monoclinic CaAsP [Pm] by AM05 (remark: doubtful: it includes the strain energy of another functional's geometry) -> formation energy referenced to the P21/m phases of CaAs2 and CaP2 26.51 meV/atom